Computed values

r2SCAN on r2SCAN+rVV10 geometries run on SiO2 (amorphous, dried, strained and exposed Si, free OH: 1.4/nm²), O atom (bonded to S) of intact adsorbed MeSO3H, adsorbed at a surface density of 0.69 × 10¹⁴ per cm² (remark: one small patch, and a learned potential made the glass; the surface is metastable, as it has a lower form; at best metastable, as a reacted form is lower) finished: Bader charge on O in the ground state = -1.28 e, final-state partial charge on O from Bader analysis, including the charge of the core hole = -0.69 e, Bader electron gain ΔN of the adsorbate in response to core ionization (overestimates the transferred charge) = 0.11